DFT results

Cd3HgTe4 (space group P3m1, trigonal) by PET-OMAD-S (machine-learned potential) (remark: without LO-TO splitting) → highest Γ-point phonon frequency 155 1/cm